DFT results

* Ca$_{6}$MgAl$_{2}$ in Immm, No. 71: r²SCAN K$_{0}$ 26 GPa
* Er5Co4Si14 in P21/c: r²SCAN nearest-neighbour Co–Si distance 2.26 angstrom, minimum Si–Si interatomic distance 2.39 angstrom, nearest-neighbour Er–Si distance 2.87 angstrom
* LiRuSn$_{4}$ in I4/mcm, No. 140: r²SCAN free-carrier plasma frequency 3.64 eV, rms Fermi velocity ⟨v_F²⟩^(1/2) 5.38 ×10⁵ m/s, ρλ 21.1 ×10⁻¹⁶ Ω m², minimum plasma frequency 2.95 eV, ω$_{p}$,max 4.72 eV, resistivity–mean free path product along the best axis 13.6 ×10⁻¹⁶ Ω m²
* Co$_{4}$CuGa$_{11}$ in P2/m, No. 10: r²SCAN ΔH$_{f}$ -0.2 eV/atom
* CsKMn$_{2}$Cl$_{6}$ in C2/c, No. 15: r2SCAN+U+rVV10 conduction-band density-of-states effective mass 0.59 m_0, electron effective density of states (Nc) at room temperature 1.1e+19 cm^-3, gap to the next-higher conduction band in the same spin channel 0.20 eV, hole effective mass m$_{h}$* 18 m_0, hole density-of-states effective mass 12 m_0, effective valence band density of states (300 K) 1.1e+21 cm^-3
* TiRhSi in Pnma: r²SCAN mean Bader charge on titanium atoms 1.47 e, mean Bader charge on rhodium atoms -1.36 e, mean Bader charge on silicon atoms -0.11 e
* BaSrPd$_{2}$P$_{2}$ in P-3m1, No. 164: r²SCAN mean Bader charge on barium atoms 1.31 e, mean Bader charge on strontium atoms 1.44 e, mean Bader charge on palladium atoms -0.49 e, mean Bader charge on phosphorus atoms -0.89 e
* Rb3TaH8 in C2/c: r²SCAN electron effective mass along b 0.94 m_0, effective mass m$_{n}$* for electrons 8° away from [101] 0.95 m_0, effective mass m$_{n}$* for electrons 6° away from [10−1] 1.3 m_0
* Ta$_{4}$BSe$_{5}$ in C2/m, No. 12: r²SCAN K$_{0}$ 77 GPa
* Ni$_{3}$Ga in I4/mmm, No. 139: r²SCAN width of the photon-energy range with hyperbolic dispersion 0.00 eV, interband ε$_{2}$ averaged over 800–2500 nm 41
* AcInO$_{2}$Se in P2$_{1}$/m, No. 11: r²SCAN principal component of the electric field gradient at the selenium site 22.7 ×10²¹ V/m², η of the EFG at Se 0.20
* YIrIn$_{4}$ in Pmma, No. 51: r²SCAN bare intraband plasma frequency ħω_p 2.27 eV, lowest plasmon frequency 12.69 eV, localised surface plasmon Q factor (−ε$_{1}$/ε$_{2}$) for 633 nm light 0.02, solar absorptance α$_{s}$ (opaque) 40 %, fraction of daylight transmitted by a 10-nm-thick film 15 %, width of the photon-energy range with hyperbolic dispersion 0.00 eV